Simulation summary

Crystal; Symmetry; Method; Calculated band gap [eV]
ordered Ba1.5Sr0.5C3; P2_1; hybrid DFT (HSE06); 1.4